First-principles data

* Ga4N2AsSb (P-4m2), Te substituting for Sb, 1 in 4: rev-vdW-DF2 (remark: doubtful: it includes the strain energy of another functional's geometry) substitution energy E_sub -0.1 eV
* SnGa3Ni4Sr2 (C222), Tl_Ga center (4-fold site), 1/9 substitution: GGA-PBEsol substitution energy E_sub 0.8 eV
* γ'-MoC (P63/mmc), In substituting for Mo (site 1 of 2), 1 in 16: SevenNet-l3i5 (machine-learned potential) substitution energy E_sub 5.4 eV
* In3Ga4P4As3 (R3m), Sb substituting for P (next to 4 In), 1 in 12: MACE-MPA-0 (machine-learned potential) substitution energy E_sub 0.7 eV